Relaxed structures from a DFT study of these cases, among others:
- the reaction Al* + F* + HI(g) → AlI* + HF(g) at a top Al atom (originally bonded to 5 F) on α-AlF3(11-20)
- the reaction AlI* + 2 F* → Al vacancy + AlF2I(g) at a top Al atom (originally bonded to 5 F) on α-AlF3(11-20)
- the reaction Al* + 3 F* → Al vacancy + AlF3(g) at a top Al atom (originally bonded to 5 F) on α-AlF3(11-20)
- the reaction Al* + 3 F* + HI(g) → Al vacancy + AlF2I(g) + HF(g) at a top Al atom (originally bonded to 5 F) on α-AlF3(11-20)
- the vacancy left by removing a top Al atom (originally bonded to 5 F) and 3 F on α-AlF3(11-20)
- the etch reaction AlF3(s) + HI(g) → AlF2I(g) + HF(g) of bulk AlF3 (R-3c)
- gaseous AlF2I
- the reaction Al* + F* + SiI4(g) → AlI* + SiFI3(g) at a top Al atom (originally bonded to 5 F) on α-AlF3(11-20)

They can include metastable forms and reference structures, such as a clean host or a free molecule. Learned potentials proposed many of the starting structures, and made any amorphous part.

A slab (Al32F95I), relaxed in r2SCAN+rVV10 with the first 20 atoms held:
128
Lattice="11.8504 0 0 4.3882 11.694 0 0 0 30" pbc="T T F"
F 0.965 1.328 6.005
F 8.915 1.521 6.021
F 5.028 4.251 6.005
F 12.96 4.435 6.013
F 9.062 7.156 6.022
F 5.164 7.356 6.008
F 13.143 10.1 6.006
F 9.213 10.267 6
F 6.961 2.878 6.901
F 11.018 5.801 6.902
F 15.077 8.724 6.902
F 7.287 11.648 6.902
Al 1.901 1.391 7.354
Al 7.961 1.445 7.357
Al 5.964 4.315 7.354
Al 12.016 4.366 7.356
Al 10.017 7.234 7.358
Al 4.225 7.288 7.354
Al 8.283 10.21 7.353
Al 14.081 10.161 7.354
F 12.882 2.877 7.973
F 5.094 5.802 7.972
F 9.154 8.725 7.973
F 13.212 11.648 7.973
F 6.496 0.766 8.134
F 3.367 2.072 8.123
F 10.551 3.688 8.133
F 7.424 4.987 8.142
F 2.759 6.609 8.123
F 11.482 7.917 8.13
F 6.821 9.531 8.129
F 15.545 10.839 8.128
F 1.313 0.499 8.755
F 8.542 2.333 8.764
F 5.376 3.424 8.755
F 12.601 5.256 8.758
F 9.435 6.347 8.765
F 4.813 8.179 8.755
F 13.492 9.271 8.757
F 8.875 11.102 8.754
F 10.852 1.415 9.234
F 3.064 4.341 9.23
F 7.123 7.258 9.237
F 11.184 10.19 9.24
Al 3.95 2.853 9.662
Al 9.97 2.905 9.669
Al 8.01 5.771 9.675
Al 14.028 5.83 9.66
Al 6.238 8.75 9.663
Al 12.068 8.698 9.665
Al 16.127 11.62 9.663
Al 10.295 11.678 9.668
F 4.925 1.417 10.121
F 8.993 4.339 10.131
F 13.048 7.264 10.12
F 5.258 10.185 10.12
F 7.305 0.614 10.589
F 2.537 2.223 10.558
F 11.379 3.529 10.574
F 6.615 5.149 10.603
F 3.586 6.456 10.563
F 10.662 8.075 10.576
F 7.647 9.367 10.574
F 14.719 10.998 10.572
F 0.509 0.765 11.148
F 4.576 3.691 11.148
F 13.41 4.992 11.148
F 5.614 7.911 11.144
F 9.343 2.067 11.157
F 8.634 6.61 11.161
F 12.689 9.535 11.154
F 9.67 10.84 11.155
F 6.962 2.885 11.636
F 11.024 5.804 11.602
F 15.071 8.726 11.588
F 7.277 11.633 11.589
Al 1.923 1.384 12.048
Al 7.939 1.444 12.075
Al 5.97 4.314 12.085
Al 12.007 4.369 12.06
Al 10.044 7.236 12.062
Al 4.203 7.296 12.05
Al 8.263 10.21 12.062
Al 14.099 10.159 12.059
F 12.895 2.878 12.487
F 5.077 5.804 12.493
F 9.158 8.725 12.496
F 13.21 11.644 12.495
F 3.371 1.947 12.921
F 2.769 6.717 12.949
F 6.52 0.872 12.999
F 10.582 3.795 12.962
F 7.367 4.886 13.043
F 11.47 7.808 12.973
F 6.849 9.625 12.976
F 15.522 10.732 12.969
F 1.349 0.597 13.583
F 8.538 2.213 13.609
F 5.358 3.524 13.602
F 12.583 5.164 13.593
F 9.459 6.46 13.598
F 4.785 8.103 13.562
F 13.515 9.374 13.597
F 8.844 11.003 13.596
F 10.872 1.42 13.734
F 3.027 4.323 13.732
F 7.091 7.239 13.801
F 11.182 10.188 13.775
Al 3.888 2.825 14.359
Al 10.009 2.899 14.366
Al 2.212 5.827 14.369
Al 8.023 5.787 14.414
Al 6.243 8.748 14.383
Al 12.052 8.7 14.373
Al 16.122 11.63 14.364
Al 10.297 11.674 14.39
F 4.918 1.428 14.844
F 9.006 4.324 14.819
F 13.069 7.259 14.833
F 5.247 10.187 14.829
F 2.791 2.617 15.573
F 10.962 2.973 15.703
F 11.121 8.601 15.723
F 7.199 8.855 15.717
F 15.181 11.587 15.713
F 6.803 0.014 15.767
F 7.279 5.82 15.877
I 3.775 5.937 16.323
